Computed values

| Formula | Case | Theory | Remark | Result |
|---|---|---|---|---|
| a free-standing (101) film of 6 cation layers cut from rutile (P42/mnm) TiO2 | 2×1 cell, with 5 H2O taken up on each face per 50 Å² cell | PBEsol on r2SCAN+rVV10 geometries | not checked against measurements; these methods wrongly put other TiO2 phases below rutile | energy relative to the bulk rutile (P42/mnm) phase and free H2O at 0 K -165.3 meV per cation |
| bare TiN(100) surface | reaction Hf(NEtMe)4 → Hf(NEtMe)3* + NEtMe* (dissociative adsorption), 1.16 nm² simulation cell | RPBE//r2SCAN+rVV10 | not checked against measurements | reaction energy (from the separated reactants to the product) 1.52 eV; reaction energy (from the separated reactants to the product, at the best site found) 1.43 eV |
| the gas-phase insertion Co(tmeda)Cl2 + SiH2 → Co(SiH2Cl)(tmeda)Cl | tmeda: tetramethylethylenediamine | ωB97M-V//ωB97X-D3(BJ) | this method missed its lab check on transition metals' reaction enthalpies | reaction enthalpy at 298 K -184.0 kJ/mol; Gibbs energy of reaction at 100 °C and 1 bar -124.7 kJ/mol; Gibbs energy of reaction at 200 °C and 1 bar -108.3 kJ/mol; Gibbs energy of reaction at 300 °C and 1 bar -91.8 kJ/mol; Gibbs energy of reaction at 400 °C and 1 bar -75.4 kJ/mol |
| the aqueous cleavage of the As-O bond of As(OH)2-OAs(OH)2 (a cluster model of the native oxide of a III-V compound of As) by H2O2 (keeping its O-O bond) | 3 further explicit waters, etchant at 1 mol/L, direct path with no adduct | ωB97M-V/SMD//B3LYP-D4 | this method missed its lab check; a lower path may exist | Gibbs energy barrier at 25 °C (largest rise from the reactants or any minimum reached first) 88.5 kJ/mol; log10 of the Eyring rate per bond in s⁻¹ (25 °C, 1 mol/L of etchant) -2.7; log10 of the second-order Eyring rate constant per bond in L mol⁻¹ s⁻¹ (25 °C, dilute limit) -2.7 |
| a-Ta₂O₅ with an OH site density of 4.7 sites/nm² | reaction C3H9Si* + H2 → C3H10Si + H* at a full inhibitor layer of (dimethylamino)trimethylsilane (bound by SiMe3(NMe2) + H* → SiC3H9* + C2H7N; 3.9 per nm²), 1.27 nm² periodic slab model | optB88-vdW//r2SCAN+rVV10 | r2SCAN+rVV10 missed its lab check on layers' densities and losses; one patch of a glass that a learned potential made; the slab has a lower form | activation barrier (from the adsorbed state) 2.41 eV; transition-state energy (relative to the separated reactants) 2.31 eV; reaction energy (from the separated reactants to the adsorbed products) 0.88 eV; reaction energy (from the separated reactants to the separated products) 1.59 eV; reaction energy (from the separated reactants to the separated products, with the surface annealed) 1.40 eV; desorption energy of the gaseous product 0.72 eV |
| OH* → H* + O* on CH₃C-precovered Rh(111) (6.0 CH₃C/nm²) | periodic surface cell of 1.01 square nanometres | RPBE//rev-vdW-DF2 | not checked against measurements | reaction energy (each species adsorbed separately) -0.08 eV |
| metathesis reaction WOF₄ + AlCl₃ → WOClF₃ + AlCl₂F in the gas phase | - | ωB97X-D3(BJ) | - | reaction entropy at 298 K and 1 bar 20.0 J/(mol K); zero-point contribution to the reaction enthalpy -0.1 kJ/mol |
| substitutional N on the O site in amorphous In-Ga-O (In:Ga = 3:1) | in place of an O atom that was bonded to four In atoms at 2.13, 2.21, 2.31 and 2.64 Å | r2SCAN | a learned potential made the glass; not checked against measurements, and a related check on crystals missed; a single hole may be bound too weakly; one site in one model | transition level below conduction band (+1/0) 0.65 eV; transition level below conduction band (0/-1) -0.05 eV; transition level above valence band (+1/0) 0.67 eV; transition level above valence band (0/-1) 1.37 eV |